hydroxylated monoclinic HfO2(-111), with 2.3 terminal OH and 2.3 bridging OH per nm², reaction O-H* + ZnCl2 → O-ZnCl* + HCl (first ligand exchange), 1.31 nm² cell; r2SCAN+rVV10; length of the new Zn-O bond in the product: 1.79 Å